Task: estimate the hybrid DFT (HSE06) result for W4SeS3Te4 [No. 6] (remark: doubtful: it includes the strain energy of another functional's geometry).
Answer: enthalpy of mixing ΔH_mix from the R3m end members WSTe and WSeTe -0.848 meV per atom